Calculated properties

[PET-MAD-S 1.6 (machine-learned potential)] Au2AsSe (R-3m, No. 166): bulk modulus = 96 GPa
[GGA-PBEsol] MoPd12 (Im-3, No. 204): bulk modulus = 191 GPa